{"formula": "Ta2NbMo5", "sg": "C2/m", "xc": "DFT-r2SCAN", "mean distance from the Ta site to its 14 nearest neighbours [Å]": 2.956}